DFT results

Calculations on the platinum germanide PtGe [P63/mmc] with DFT-PBEsol yield a density of states within about 0.2 eV of the Fermi level of 0.437 states/eV per atom, a mean Fermi velocity of 7.828 10⁵ m/s, a Drude plasma energy (mean over directions) of 7.420 eV, a Drude plasma energy (in the basal plane) of 7.843 eV, a Drude plasma energy (along c) of 6.492 eV and a resistivity times mean free path, ρλ (mean over directions) of 8.359 10⁻¹⁶ Ω m². With DFT-PBEsol, we obtain for the Y-Zn-Pb compound YZnPb [F-43m] (lattice parameters set to YAuPb values) a density of states within about 0.2 eV of the Fermi level of 0.618 states/eV per atom and a mean Fermi velocity of 5.515 10⁵ m/s. Calculations on B2 CoAl (-1% uniaxial strain parallel to [001]) with DFT (LDA) yield a density of states within about 0.2 eV of the Fermi level of 0.414 states/eV per atom. With DFT-PBEsol, we obtain for AlB2-type YB2 [P6/mmm] a density of states within about 0.2 eV of the Fermi level of 0.330 states/eV per atom, a mean Fermi velocity of 6.015 10⁵ m/s, a Drude plasma energy (mean over directions) of 5.274 eV, a Drude plasma energy (in the basal plane) of 5.503 eV, a Drude plasma energy (along c) of 4.782 eV and a resistivity times mean free path, ρλ (mean over directions) of 11.19 10⁻¹⁶ Ω m².